Computed values

An O atom (bonded to 2 In, 1 Ga and 1 Zn; 3.23 Å from the defect) at interstitial H (charge +1; as a hydroxyl; nearest metals Ga at 2.4 Å, Zn at 2.6 Å, Zn at 2.8 Å, Ga at 2.8 Å and In at 3.0 Å) in amorphous indium gallium zinc oxide with an atomic ratio of In:Ga:Zn = 1:1:2 was studied in HSE06 on r2SCAN geometries (remark: such values missed their lab check; a learned potential made the glass), where its quadrupole coupling C_Q of ¹⁷O equals 2.32 MHz.